With RPBE, we obtain for gold at the Σ5 (001) twist grain boundary in face-centered cubic copper (areal solute density 1/0.64 nm⁻²) (remark: only its sign in r2SCAN was checked against measurements) a Rice-Wang change in work of separation per solute atom, solute at its most stable site on either fracture surface (negative if embrittling) of -0.10 eV.